Crystal  Space group  Theory  Result
Hf2N  P42/mnm  optB88-vdW  electronic density of states near the Fermi level (within about 0.2 eV) 0.435 states/eV per atom
CoCu  P-6m2  DFT (LDA)  electronic density of states near the Fermi level (within about 0.2 eV) 1.186 states/eV per atom; average Fermi velocity 2.818 10⁵ m/s; degree of spin polarisation around EF -67.14 %; maximum spin magnetic moment on a single atom 1.488 μB